Calculated properties

Crystal; Symmetry; System; Functional; Remark; Bulk modulus [GPa]; experiment
Fe6BSiGe; P-6; -; PBEsol; -; 212; -
ordered Ga0.4Al0.6Sb; Imm2; -; PET-OMAD-S (machine-learned potential); -; 48; -
YAgOS; R-3m; -; PBEsol; -; 109; -
Cd2Sn2PAs3; C2; -; PBEsol; -; 57; -
Fe4AsP; Imma; -; PET-OMat-S (machine-learned potential); not the ground state; 155; -
Sc2TiInO; P4/mmm; -; PBEsol; -; 119; -
In2AlP2Sb; Cm; -; PBEsol; -; 62; -
half-Heusler HfPtGe; -; -; optB88-vdW; -; 149; -
Mg4CuAg3Sb4; P-43m; -; PBEsol; -; 69; -
Co2Zn2Ge; P-3m1; -; PBEsol; -; 151; -
CoNiCu8; P2/m; -; PBEsol; -; 180; -
Al3SbTe2; Immm; -; PET-OMAD-S (machine-learned potential); -; 65; -
InB3N4; P-43m; -; PBEsol; -; 277; -
quartz (silicon dioxide); P3_221; under 3 GPa; PBEsol; -; 47; SiO2 (α-quartz, P3121) at ambient pressure: bulk modulus = 37.8 GPa (298 K, adiabatic, constant electric field)
ordered AlP0.8As0.2; I-4m2; -; PET-OMAD-S (machine-learned potential); -; 80; -
FrKF2; R-3m; -; PBEsol; -; 27; -
cubic disodium sulfide; -; -; PET-OMAD-S (machine-learned potential); -; 28; bulk modulus = 49.4 GPa (antifluorite)
InGaAlP3; Cmc21; -; PBEsol; -; 78; -
SrCd2O3; Immm; -; MACE-MPA-0+D3(BJ) (machine-learned potential); -; 96; -
YVN2; R-3m; -; PET-OMAD-S (machine-learned potential); -; 230; -
CoAg2Cu; P4/mmm; -; EAM (force field); -; 135; -
CaPd2Zn2; I4/mmm; -; PET-OMat-S (machine-learned potential); -; 74; -
Cu6S2Se; I4/mmm; -; PBEsol+U; -; 102; -
NbTi5C3N3; P4mm; -; PET-MAD-S 1.6 (machine-learned potential); -; 260; -
CdSiPBi; I2_12_12_1; -; PBEsol; -; 55; -
LaAu4; I4/mmm; -; PET-OMat-S (machine-learned potential); -; 95; -
CuInPd; P2_1/m; -; PBEsol; -; 143; -
Ti2Pt2GaSb; I-42d; -; PET-OMat-S (machine-learned potential); -; 137; -
LaCuGa2; R-3m; -; HSE06; -; 74; -
Pb2Cd2SSe3; Pm; -; PET-MAD-S 1.6 (machine-learned potential); -; 58; -
Sc2Y3AlN6; Cmmm; -; PET-OMAD-S (machine-learned potential); -; 178; -
BaPt2P4; Immm; -; HSE06; -; 116; -